r2SCAN+rVV10 gives a Cl atom (in ClW; bonded to W) of reacted WCl5 (split into ClW (on Ta) and 4 × Cl (on Ta)) on adsorbate-free Ta(110) (surface coverage 0.81 nm⁻²) (remark: other products may be lower) a Cl–W bond length of 2.28 angstrom and a z − z(top heavy atom of the adsorbate-free surface) of 3.9 angstrom.

HSE06 (relaxed in HSE06) predicts that Cl_i in a-In-Zn-O (In:Zn = 5:1) (remark: a learned potential made the glass; not checked against measurements; a lower hop is often missed; one hop doesn't show how mobile it is) has a spread (standard deviation) across sites of the lowest one-hop diffusion barrier of Cl, charge -1 of 0.74 eV.

HSE06 on r2SCAN geometries gives an O atom (bonded to 1 Ga and 3 Zn; 2.75 Å from the defect) at an O vacancy holding one H (charge -1; as H on metal; the missing O was bonded to 4 Zn; nearest metals Zn at 1.8 Å, Zn at 1.8 Å, Zn at 2.0 Å, Zn at 2.2 Å and Ga at 3.1 Å) in amorphous gallium-zinc oxide (1:2 Ga:Zn) (remark: such values missed their lab check; a learned potential made the glass; it may ionize in a larger cell; metals trap two of the electrons, and in HSE06 such forms are almost never as stable as charge +1) a ¹⁷O QCC (C_Q) of -3.10 MHz.

HSE06 predicts that Ca on the Zr site (Ca_Zr) in monoclinic O₂Zr (P2₁/c, no. 14) (-1 charge state, S = 1/2, symmetry close to C1) (remark: this charge is never the stable one) has a N↑ − N↓ summed over all Ca atoms of 0.00 electrons, a N↑ − N↓ summed over all O atoms of 1.03 electrons and a N↑ − N↓ summed over all Zr atoms of -0.03 electrons.

HSE06 predicts that oxygen vacancy in amorphous indium–silicon–zinc oxide (In:Si:Zn atomic ratio 3:1:2) (3 sites averaged, 2 In and 2 Zn around the O site) (remark: a learned potential made the glass; not checked against measurements; the RPA puts such levels lower in energy; leaves out sites that trap nothing; some of its traps are shallow in r2SCAN, and may ionise in a larger cell) has an E_c − E(+2/0), both charge states taken after any downhill hop of -0.22 eV.

r2SCAN+rVV10 gives the reaction CH3(g) + H* → CH4(g) (abstraction by a radical) at a surface N atom on AlN(0001̄) under H coverage (H on 75% of the outermost-layer atoms, 1.00 nm² cell) (remark: this method missed its lab check on barriers) a transition-state energy above the adsorbed reactants of 0.48 eV, a ΔE_TS (vs. separated reactants) of 0.27 eV and a reverse barrier height measured from the adsorbed product state of 0.41 eV.

HSE06 predicts that an Al vacancy (V_Al) in B3 AlAs (total spin moment of 3 μB in the 0 charge state and 2 μB in the -1 charge state) (remark: the spin is unsure; such energies were too low in their lab check) has a vertical transition energy for radiative electron capture, initial charge state 0 of 1.05 eV, a vertical photoionization energy for electron emission from charge state -1 of 1.61 eV, a classical (Franck-Condon) emission energy for radiative hole capture at charge -1 of 0.47 eV and a vertical photoionization energy for hole emission from charge state 0 of 1.03 eV.

LDA predicts that a CuInP2S6-type monolayer of AgBiP2Se6 at the transition state of uniform reversal with its dipole opposite to the polar form's (dipole-up polar phase, field D/ε0 applied out of plane, upward positive, no ionic relaxation) (remark: not checked against measurements) has an energy relative to its polar form at 2 V/nm of 77.87 meV per 10-atom cell.

r2SCAN+rVV10 gives the reaction Ga (adatom) + In (top layer) → Ga (top layer) + In (adatom) (incorporation of an adatom) on clean InAs (110) (surface cell area 1.57 nm²) (remark: not checked against measurements) an energy change on incorporation (negative if favorable) of -0.44 eV.

HISS + one-dimensional multiphonon theory with HSE06 coupling predicts that the N–N complex (N_C–Nᵢ) in 4H-CSi (P6₃mc, no. 186) (at the k site of C, total magnetic moment 0 μ_B for q = +2 and 1 μ_B for q = +1) (remark: the pair isn't bound at some charges; such values missed their lab check badly, and real capture can be far faster) has a direct MPE hole capture cross section at 300 K (initial charge +1) of 6.1e-18 cm².

binary-encounter-Bethe (BEB) theory on G0W0 levels//ωB97X-D3(BJ) gives gaseous InCl2(OCH2CF3) (name: dichloro(2,2,2-trifluoroethoxo)indium) (remark: not checked against measurements) a 12 eV total electron ionisation (EI) cross-section of 0.0935 Å², a 15 eV total electron ionisation (EI) cross-section of 1.74 Å², a 20 eV total electron ionisation (EI) cross-section of 5.20 Å², a 30 eV total electron ionisation (EI) cross-section of 10.9 Å², a 50 eV total electron ionisation (EI) cross-section of 16.6 Å² and a 70 eV total electron ionisation (EI) cross-section of 18.5 Å².

DD-r2SCAN gives the Mg–Si complex (Mg_Si–Si_N) in beta-N₄Si₃ (N sublattice position coordinated by 3 Si atoms, mean separation 1.74 Å, total spin magnetization 1 μB (charge state +2), 0 μB (charge state +1), metastable state of the +1 defect) (remark: it has rearranged away from the named sites; a lower electronic state was found; such values missed their lab check) a lattice relaxation energy in charge state +2, starting from the relaxed structure of charge state +1 of 0.98 eV, a Huang–Rhys factor for lattice relaxation after the charge-state change +1 → +2, evaluated in charge state +2 of 27, an effective vibrational energy ħΩ of the charge +2 state along the +2/+1 configuration coordinate of 31 meV, a lattice relaxation energy in charge state +1, starting from the relaxed structure of charge state +2 of 0.94 eV, a Huang–Rhys factor for lattice relaxation after the charge-state change +2 → +1, evaluated in charge state +1 of 21 and an effective vibrational energy ħΩ of the charge +1 state along the +2/+1 configuration coordinate of 37 meV.

PBEsol on HSE06 geometries gives Fe on Ga's site next to S on N's site in wurtzite GaN (P63mc) (charge +1, spin 5/2, about C3v symmetry, nucleus: Ga with 4 N at 1.94 to 1.96 Å, 3.23 Å from the atom with the most spin, mean of 6 alike) (remark: the isotropic part lacks core polarization) an A_iso(⁶⁹Ga) of 11.7 MHz and an axial hyperfine coupling constant b of ⁶⁹Ga (with A∥ = a + 2b) of 1.37 MHz.

r2SCAN predicts that a Zn atom (with a share of the trapped electrons; neighbours O at 2.10, 2.13, 2.15 and 2.27 Å; nearest metal Ga at 2.61 Å; 1.92 Å from the defect) at an O vacancy (charge 0; the missing O was bonded to 2 Ga and 1 Zn; nearest metals Ga at 1.3 Å, Zn at 1.9 Å, Ga at 2.7 Å, Zn at 2.8 Å and In at 3.4 Å) in amorphous 2:1:2 indium-gallium-zinc oxide (remark: a learned potential made the glass; includes a lasting rearrangement of the glass) has a sphere-projected s population difference for the same atom (defective minus defect-free) of 0.05.

HSE06 predicts that an O vacancy with added H near the interface of SiO₂ on the polar faces of 4H-SiC (a-SiO₂, 3.1 Å from interface 1 with the Si-terminated (0001) face of 4H-SiC) (remark: one site in one model) has a total spin magnetisation in charge state 0 of 1 Bohr magnetons, a distance from the H atom to its nearest bonded neighbor, Si, in the 0 charge state of 1.455 angstrom, an IAO charge on the hydrogen atom (q = 0) of -0.17 e and a largest local magnetic moment by Hirshfeld analysis, on Si, charge state 0 of 0.65 Bohr magnetons.

harmonic transition-state theory on optB88-vdW//rev-vdW-DF2 predicts that the reaction MoCp(CO)2(NO)* → Mo(cyclo[CCHCHCHCH])(CO)2(NO)* + H* on Mo(110) precovered with 6.8 O per nm² (1.75 nm² cell) (remark: the same calculation in rev-vdW-DF2 missed its lab check on clean surfaces' barriers; an adsorbed state may be short-lived; the barrier may be too high, as the path starts above the reactants' lowest state; may be too fast, as any rise to the separated fragments isn't counted) has a log10(k_f/s⁻¹) at 200 °C of -4.3, a log10(k_f/s⁻¹) at 300 °C of -1.2 and a log10(k_f/s⁻¹) at 400 °C of 1.1.

HSE06 predicts that interstitial Si in rhombohedral BaTiO3 (R3m) (remark: a lower state may be missing; the host's gap is unsure; this method missed its lab check) has a charge-state transition level (2+/4+) referenced to the VBM of 3.01 eV and a charge-state transition level (2+/4+) under the CBM of 1.15 eV.

HSE06 gives Sc on Hf's site in HfO2 (Pca21) (net spin 1 μB at charge 0 and 0 μB at charge -1) (remark: the same atoms are lower as another defect; such energies were too low in their lab check) a vertical transition energy for radiative electron capture, initial charge state 0 of 4.08 eV and a vertical photoionization energy for hole emission from charge state 0 of 2.01 eV.

r2SCAN on HSE06 geometries predicts that the Mg–H complex (Mg_Hf–Hᵢ) in HfO₄Zr (Pc, no. 7) (polar orthorhombic phase, Hf and Zr in alternate (001) planes, charge 0, spin 1/2, about C1 symmetry, nucleus: O with 2 Zr at 2.05 to 2.14 Å and 1 Hf at 2.15 Å, 2.78 Å from the atom with the most spin) (remark: this charge is never the stable one) has an oxygen-17 quadrupole coupling constant (QCC) of 2.07 MHz and a net spin within the atom's Voronoi cell of 0.025 electrons.

HSE06 on r2SCAN geometries gives InSb (F-43m) with Cd on 3.12% of the In sites (4.5×10²⁰ cm⁻³) (periodic array of neutral dopants, at the undoped r2SCAN+rVV10 lattice, no spin-orbit coupling) (remark: not checked against measurements) a height of the valence-band maximum (VBM) above the Fermi energy of 0.201 eV and a depth of E_F below the CB edge of 0.510 eV.

RPBE//rev-vdW-DF2 gives SiCl₂N(CH₃)₂* → N(CH₃)₂* + SiCl₂* on Si/Ti-terminated Ti₅Si₃(0001) (remark: the program warned about an electronic state) an activation energy from the adsorbed reactant of 1.33 eV.

LC-ωPBE-D3(BJ)/SMD//B3LYP-D4 gives the aqueous cleavage of the Si-O bond of Si(CH3)2-O in the ring Si(CH3)2O(SiH2O)3 (a cluster model of a low-k organosilicate) by HF with H3O⁺ (with 3 extra waters treated explicitly, 1 mol L⁻¹ preassembled etchant, direct pathway involving no adduct) (remark: this method missed its lab check) a free energy of activation ΔG_act (25 °C, max. rise from reactants or any prior minimum) of 90.0 kJ mol⁻¹ and a log10 of the reaction rate per bond in 1/s from the Eyring equation at 25 °C with the preassociated etchant complex at 1 M of -3.0.

ωB97M-V//ωB97X-D3(BJ) predicts that gaseous NbCl3(OtBu) (name: (tert-butoxo)trichloroniobium) (remark: not checked against measurements) has an adiabatic ionization potential of 6.89 eV.

r2SCAN-D4/SMD//B3LYP-D4 with no outer waters gives the aqueous conversion of [WO2(C3H2O4)2]²⁻ (distorted octahedral, singlet, ligand bound by 4 carboxyl O) to [WO2(C3H2O4)(C3H3O4)(OH)]²⁻ (octahedral, singlet, ligand bound by 3 carboxyl O, protonated at carboxyl O) (balanced by liquid water; ligand, in any protonation state: malonate) (remark: not checked against measurements) a standard Gibbs energy change at 25 °C of 13.9 kJ mol⁻¹.

HSE06 on r2SCAN geometries predicts that an In atom (bonded to 4 O and 1 H; to 6 O without the defect; 2.03 Å from the defect) at an O vacancy with one H 3.6 Å away (charge -1; as H on metal; the missing O was bonded to 2 In and 1 Zn; the metals nearest to the vacant site are Zn at 1.4 Å, Ga at 1.5 Å, In at 2.4 Å, Zn at 2.9 Å and Zn at 3.5 Å) in amorphous InGaZnO4 (cooled at 3 K/ps) (remark: such values missed their lab check, which had only other elements; a learned potential made the glass; metals trap two of the electrons, and in HSE06 such forms are almost never as stable as charge +1) has a ¹¹⁵In quadrupolar coupling constant C_Q of -161 MHz.

PBEsol at r2SCAN's lattice predicts that N on P's site next to a vacancy of In in zinc-blende InP (F-43m) (charge -3, C3v symmetry, local vibrational mode: the highest of 2, 2-fold degenerate) has a harmonic vibrational frequency (64-site supercell, single k-point) of 565 1/cm.

RPBE on rescaled r2SCAN geometries gives cleavage fracture along a (100) sheet of B_i defects in NTi (Fm3̄m, no. 225) (B coverage 2.79 nm⁻², i.e. 1 per 4 surface primitive cells, neutral supercell, 2.12 Å interplanar spacing at the cut, both fracture faces terminated by Ti and N) (remark: not checked against measurements; may be of another magnetic state) a W_sep(with B) − W_sep(pure) per B atom for rigid cleavage of -1.54 eV, a maximum traction under rigid separation (estimated at the r2SCAN peak-traction opening) of 24.2 GPa and a relative change in maximum cleavage stress with respect to the pristine crystal, estimated at the separation where the r²SCAN traction peaks of -10.3 %.

harmonic transition-state theory on RPBE//rev-vdW-DF2 predicts that the reaction Co(acac)2* → Co(CH3C(O)CHC(CH2)O)(acac)* + H* on Co/Si-terminated CoSi(100) precovered with 14.1 Si per nm² (1.56 nm² cell, acac: acetylacetonate) (remark: the surface itself rearranges; an adsorbed state may be short-lived; may be too fast, as any rise to the separated fragments isn't counted; the reactant is unbound in this method, so this means little) has a log10(k_f/s⁻¹) at 200 °C of 0.3, a log10(k_f/s⁻¹) at 300 °C of 2.4 and a log10(k_f/s⁻¹) at 400 °C of 3.8.

PBEsol at r2SCAN's lattice gives the N–Si complex (N_O–Si_Y) in cubic O₃Y₂ (charge +1, C1 symmetry, local vibrational mode: the highest of 5, shared by the defect's Si and N) (remark: its lab check passed, but had no case like this) a mode frequency (harmonic) of 745 1/cm.

optB88-vdW//rev-vdW-DF2 predicts that (CH3)3CNH2 adsorbed on Ru(0001) precovered with 1.3 dmpd per nm² (1.59 nm² cell, dmpd: 2,4-dimethylpentadienyl) (remark: the same calculation in rev-vdW-DF2 missed its lab check on clean surfaces; the clean surface's cell may differ in width) has an adsorption energy penalty vs. the clean surface (positive = weaker binding) of 0.13 eV.

BEEF-vdW on rescaled rev-vdW-DF2 geometries gives the Al-terminated Al₃Ti(110) surface with one Al atom at 5.4 Å depth replaced by Ir (remark: the same calculation in rev-vdW-DF2 missed its lab check on pure metals) a substitution energy of Ir for Al relative to bulk Ir and bulk Al of -0.41 eV.

transition-state theory on RPBE with PBEsol's prefactor predicts that a single H atom adsorbed on Rh(110) (remark: the same calculation in r2SCAN+rVV10 missed its lab check on barriers; only a scale, as the barrier is under 3 kT) has a jump rate per path along the easiest diffusion direction at 400 °C of 1e+12 s⁻¹.